Calculated properties

RaHfSe3 (Pnma) by r²SCAN+rVV10 → ρ 7.32 g/cm^3, formation energy ΔEcp relative to the most competing phases -20 meV atom⁻¹, atomization energy per atom 5.19 eV atom⁻¹
LiMnFeSiN4 (I-4) by r2SCAN meta-GGA → ρ 4.07 g/cm^3, formation energy ΔEcp relative to the most competing phases 157 meV atom⁻¹, atomization energy per atom 4.75 eV atom⁻¹, N(EF) 0.40 per eV per atom
NaRuO2 (Fd-3m) by SCAN → ρ 6.14 g/cm^3, N(EF) 0.29 per eV per atom
Cu3HfTe3I (R3m) by r²SCAN+rVV10 → ρ 6.76 g/cm^3, formation energy ΔEcp relative to the most competing phases 68 meV atom⁻¹, atomization energy per atom 3.92 eV atom⁻¹
ScTi4N5 (R-3m) by r2SCAN meta-GGA → ρ 5.19 g/cm^3, formation energy ΔEcp relative to the most competing phases 2 meV atom⁻¹, atomization energy per atom 6.66 eV atom⁻¹, N(EF) 0.38 per eV per atom
Sc3BiSb2 (P6_3/mmc) by r2SCAN meta-GGA → ρ 6.22 g/cm^3, formation energy ΔEcp relative to the most competing phases 0 meV atom⁻¹, atomization energy per atom 4.28 eV atom⁻¹, N(EF) 0.19 per eV per atom
Na6LiSc14As7S14 (R3) by r²SCAN+rVV10 → ρ 3.41 g/cm^3, formation energy ΔEcp relative to the most competing phases 45 meV atom⁻¹, atomization energy per atom 4.99 eV atom⁻¹
Sr3NbO5 (P4/mmm) by r²SCAN+rVV10 → ρ 5.21 g/cm^3, formation energy ΔEcp relative to the most competing phases 56 meV atom⁻¹, atomization energy per atom 6.04 eV atom⁻¹, N(EF) 0.14 per eV per atom
ordered CoGa0.5Al0.5 (Fm-3m) by r2SCAN meta-GGA → ρ 7.74 g/cm^3, formation energy ΔEcp relative to the most competing phases 2 meV atom⁻¹, atomization energy per atom 4.33 eV atom⁻¹, N(EF) 0.21 per eV per atom
Ti2V4O9 (P-3c1) by r²SCAN+U → ρ 4.77 g/cm^3, formation energy ΔEcp relative to the most competing phases -10 meV atom⁻¹
Si2O3Se (Ima2) by r²SCAN+rVV10 → ρ 2.76 g/cm^3, formation energy ΔEcp relative to the most competing phases 70 meV atom⁻¹, atomization energy per atom 5.83 eV atom⁻¹
PtGeS (Pca21) by r2SCAN meta-GGA → ρ 9.70 g/cm^3, formation energy ΔEcp relative to the most competing phases -213 meV atom⁻¹, atomization energy per atom 4.85 eV atom⁻¹
HfIr (P2_1/m), spin polarisation off by r2SCAN meta-GGA → ρ 17.45 g/cm^3, atomization energy per atom 7.75 eV atom⁻¹, N(EF) 0.418 per eV per atom
W2Be5B4 (Fmmm) by DFT (PBEsol) → ρ 8.07 g/cm^3, formation energy ΔEcp relative to the most competing phases 212 meV atom⁻¹, N(EF) 0.32 per eV per atom
Mn3FeGe2 (Ibam) by r2SCAN meta-GGA → ρ 6.95 g/cm^3, formation energy ΔEcp relative to the most competing phases 8 meV atom⁻¹, atomization energy per atom 3.85 eV atom⁻¹, N(EF) 0.70 per eV per atom
Tl2GeTa2O4(BO4)(AsO4) (P2_12_12_1) by r2SCAN meta-GGA → ρ 7.13 g/cm^3, formation energy ΔEcp relative to the most competing phases 24 meV atom⁻¹, atomization energy per atom 5.71 eV atom⁻¹
Ho14Ni3Ga3 (P4_2/nmc) by r2SCAN meta-GGA → ρ 9.04 g/cm^3, formation energy ΔEcp relative to the most competing phases 5 meV atom⁻¹, N(EF) 0.55 per eV per atom
CaLa2CeN4 (C2/m) by r2SCAN meta-GGA → ρ 6.21 g/cm^3, formation energy ΔEcp relative to the most competing phases 30 meV atom⁻¹, atomization energy per atom 5.63 eV atom⁻¹
Mg6MnO8 (Fm-3m) by r²SCAN+U → ρ 3.73 g/cm^3, formation energy ΔEcp relative to the most competing phases -13 meV atom⁻¹
NaCl-type YTe by DFT (PBEsol) → ρ 6.40 g/cm^3, N(EF) 0.57 per eV per atom
Ag2Cd2Ga2Te3Se3 (C2) by r2SCAN meta-GGA → ρ 5.72 g/cm^3, formation energy ΔEcp relative to the most competing phases 28 meV atom⁻¹, atomization energy per atom 2.82 eV atom⁻¹
InBi (Fm-3m) by r2SCAN meta-GGA → ρ 8.77 g/cm^3, atomization energy per atom 2.32 eV atom⁻¹, N(EF) 0.629 per eV per atom
Sr3Ca2ZrIr (P4/nmm) by DFT (PBEsol) → ρ 3.86 g/cm^3, formation energy ΔEcp relative to the most competing phases 23 meV atom⁻¹, N(EF) 1.31 per eV per atom
MnRu4Ga2Ge6 (I4_122) by r2SCAN meta-GGA → ρ 8.82 g/cm^3, formation energy ΔEcp relative to the most competing phases 63 meV atom⁻¹, atomization energy per atom 4.66 eV atom⁻¹, N(EF) 0.17 per eV per atom